compound & symmetry & case & theory & remark & result \\
\hline
bare W(110) versus amorphous Si3N4 with 4.3 NH2 and 4.3 NH per nm² & - & initial uptake of MoCl5 after the inhibitor (dimethylamino)trimethylsilane (100 Pa; a layer with a one-molecule gap in each cell wherever it stays), precursor at 10 Pa & transition-state theory on rev-vdW-DF2//r2SCAN+rVV10 (no better than guessing on published processes) & this method missed its lab check on sticking probabilities; first steps on ideal surfaces, not a film's selectivity; one patch of a glass that a learned potential made; the slab has a lower form; this approach missed its lab check on selectivity; uptake on Si3N4 may be too high; uptake on W(110) may be too high & log10 of the uptake rate on W(110) over that on Si3N4 (250 °C) 0.0; log10 of the uptake rate on W(110) over that on Si3N4 (400 °C) 0.5 \\
gas-phase dissociative ionization e⁻ + Al(tBu)2 → Al(tBu) + tBu⁺ + 2 e⁻ & - & - & PBE0-D3(BJ)//ωB97X-D3(BJ) & not checked against measurements & thermochemical threshold energy at 0 K 8.08 eV \\
(111)-oriented Si surface capped with H atoms & - & reaction SiHCl3(g) + H* → SiHCl2* + HCl(g) (exchange with a surface group; the two bonds swap partners) at a surface Si atom, in-plane supercell area of 1.15 nm² & r2SCAN+rVV10 & its k-points omit Γ, so the gap may be too wide & lowest unoccupied level of the slab (after the step, with any gaseous product gone, relative to vacuum) -4.00 eV \\
H$_2$O* → OH* + H* on Mo(110) precovered with 2.7 CH$_2$CHCH$_2$/nm² & - & in-plane cell area 1.12 nm² & RPBE//rev-vdW-DF2 & any barrier to entering the layer is left out & energy of the transition state relative to the gas-phase reactant 0.31 eV \\
low-cristobalite SiO$_2$ (101) facet terminated by single silanols at 4.9/nm² & - & C atom (in C2H7AlN; bonded to 3 H and C) of the adsorbed product of the step O-AlEt2* + NH3 → O-AlEt(NH2)* + C2H6 (earlier: AlEt3 monomer binds at O-H and loses Et as C2H6), surface concentration Γ = 0.61 nm⁻² & HSE06 ΔSCF on r2SCAN+rVV10 geometries & not checked against measurements; the product may have lower forms & core-level C 1s binding-energy shift (relative to C bonded to 3 H and C in gaseous AlEt3) -0.58 eV \\
substitutional P on the Si site at the Si-terminated CoSi$_2$(111)/Ta-terminated WC-type TaN(0001) coincidence interface & - & most energetically favourable site, 1 impurity atom per 0.86 nm², cell matching 7:12, misorientation 10.9°, strain on TaN -2.2%/-2.2% & r2SCAN & an idealized interface, with no sites tried inside the TaN & shortest P-Co distance from the solute 2.12 Å; shortest P-Ta distance from the solute 2.36 Å; shortest P-Si distance from the solute 2.43 Å; Bader charge of the P solute -0.75 e; Voronoi volume of the P solute 13.3 Å³ \\
gaseous NbFCl3⁺ & - & singlet, cation of: trichlorofluoroniobium & ωB97X-D3(BJ) & - & Nb-F distance 1.796 Å; Nb-Cl distance (center to ligand) 2.185 Å; Cl-Nb-Cl angle 109 degrees; Cl-Nb-F angle 110 degrees \\
elementary step cyclo[CCH$_2$CH$_2$CHCHCH$_2$CH$_2$CH]* + O* -> cyclo[CCH$_2$CH$_2$CCHCH$_2$CH$_2$CH]* + OH* on the Ir(211) surface & - & - & r2SCAN+rVV10//rev-vdW-DF2 & not checked against measurements & reaction energy (each species adsorbed separately) -0.04 eV \\
bcc Mo(001) / fcc Ir(001) junction & - & written bottom/top, 10:13 surface unit cells matched, mismatch strain up to 0.8%, each crystal twisted by 15° from the previous one (close-packed rows) & RPBE & the same calculation in r2SCAN missed its lab check; an idealized interface & work of adhesion (between the lower Mo and the upper Ir) 4.35 J/m² \\
scandium trialuminide & Pm-3m & interstitial I ($\mathrm{I_{i}}$), I on the Al site with the host atom pushed off it, p(I2) = 1 bar, assuming no compound formation & PBEsol on rescaled r2SCAN geometries & not checked against measurements; the small cell strains the interstitial, raising its energy & log10 of the solubility in I atoms per host atom (100 °C) -74.6; log10 of the solubility in I atoms per host atom (400 °C) -43.3; log10 of the solubility in I atoms per host atom (800 °C) -28.7 \\
MgO & Fm-3m & interstitial H, charge +1, C3v symmetry & RPBE at r2SCAN's lattice & - & bond length H-O (at the defect) 0.982 Å; distance H···O (to the nearest acceptor that the defect's H faces) 2.181 Å \\
alpha-gallium mononitride & - & averaged over crystallographic directions & HSE06 (partly with r2SCAN force constants) + Boltzmann transport (3- and 4-phonon and isotope scattering) & only informally compared with measurements & lattice thermal conductivity at 300 K (free paths limited by boundaries to 20 nm) 21.4 W/(m K); lattice thermal conductivity at 300 K (free paths limited by boundaries to 100 nm) 60.8 W/(m K); lattice thermal conductivity at 300 K (free paths limited by boundaries to 1000 nm) 144 W/(m K) \\
Aurivillius-phase strontium bismuth tantalum oxide & Cmc2$_1$ & K on the Bi site ($\mathrm{K_{Bi}}$) & r2SCAN & this charge state isn't settled & distance from the K atom to its nearest neighbour, O (charge -2) 2.63 Å; displacement of the K atom from the lattice site (charge -2) 0.52 Å \\
amorphous Ga2O3 & - & Ga atom (bonded to 6 O; 2.88 Å from the defect) at interstitial H (charge -1; as a hydroxyl; nearest metals Ga at 2.4 Å, Ga at 2.7 Å, Ga at 2.8 Å, Ga at 2.9 Å and Ga at 3.1 Å) & HSE06 on r2SCAN geometries & such values missed their lab check; a learned potential made the glass; metals trap two of the electrons, and in HSE06 such forms are almost never as stable as charge +1 & quadrupole coupling C_Q of ⁷¹Ga 6.2 MHz \\
reaction Cu(hfac)2(g) + 8/3 Al(CH3)3(g) → CuAl2(s) + 2/3 Al(hfac)(CH3)2(g) + 4/3 CF2CCHCCF(g) + 8/3 CO(g) + 4 CH4(g) + 4 HF(g) & - & hfac: hexafluoroacetylacetonate & optB88-vdW//rev-vdW-DF2 & this method missed its lab check, putting depositions too far uphill & electronic reaction energy 4.14 eV; reaction free energy with each gas at 1 bar (200 °C) -2.29 eV; reaction free energy with each gas at 1 bar (300 °C) -3.54 eV; reaction free energy with each gas at 1 bar (400 °C) -4.78 eV \\
clean Si(001)-2x1, one subsurface C just under the site & - & reaction GeH4(g) → GeH3* + H* (dissociative adsorption) at the two atoms of one dimer (bare Si and bare Si), A = 2.36 nm² per surface cell & transition-state theory on rev-vdW-DF2//r2SCAN+rVV10 & r2SCAN+rVV10 missed its lab check on barriers; a barrierless path may exist & log10 of the rate of crossing the barrier in s⁻¹ (from the gas at 1 Torr, per free site, 400 °C) 3.3; log10 of the rate of crossing the barrier in s⁻¹ (from the gas at 1 Torr, per free site, 600 °C) 3.3; log10 of the rate of crossing the barrier in s⁻¹ (from the gas at 1 Torr, per free site, 800 °C) 3.3; log10 of the rate of crossing the barrier in s⁻¹ (from the gas at 1 Torr, per free site, 1000 °C) 3.4; log10 of the rate constant of crossing the barrier in s⁻¹ (from the adsorbed state, 400 °C) 9.8; log10 of the rate constant of crossing the barrier in s⁻¹ (from the adsorbed state, 600 °C) 10.3 \\